rutile-type TiO2–SnO2 superlattice with (100) interfaces, alternating blocks of 7 and 1 cation layers, unstressed cell, P2/m, crystallographic axes of ideal rutile | LDA (remark: the same calculation in PBEsol on the r2SCAN+rVV10 structure missed its lab check; the rutile cell can't hold a distortion that may lower it) | ε∞,aa 6.80 | high-frequency dielectric constant along b 6.98 | optical permittivity ε∞ along c 8.25
perovskite KNbO3, (110) film at +2% biaxial strain, space group P1, pseudocubic axes a ≤ b | GGA-PBEsol (remark: the same calculation in PBEsol on the r2SCAN+rVV10 structure missed its lab check; functionals give different space groups; one mode may be slightly unstable) | ε∞,aa 5.48 | high-frequency dielectric constant along b 5.40 | optical permittivity ε∞ along c 5.02
Ruddlesden-Popper Sr4Ti3O10 with 2 La for Sr and 2 Na for Sr in 2 formula units, lowest arrangement found, stress-free, space group Pc, the ideal Ruddlesden-Popper cell's axes a ≤ b | GGA-PBEsol (remark: the same calculation in PBEsol on the r2SCAN+rVV10 structure missed its lab check; the Ruddlesden-Popper cell can't hold tilts that may lower it; its symmetry isn't settled) | ε∞,aa 5.56 | high-frequency dielectric constant along b 5.56 | optical permittivity ε∞ along c 5.01
In/F co-substituted anatase TiO2 with 1 In on the Ti sublattice and 1 F on the O sublattice per 16 f.u., stress-free orthorhombic cell (Pmm2), most stable ordering examined, axes of the anatase prototype with a ≤ b | LDA (remark: the same calculation in PBEsol on the r2SCAN+rVV10 structure missed its lab check) | ε∞,aa 6.35 | high-frequency dielectric constant along b 6.61 | optical permittivity ε∞ along c 6.01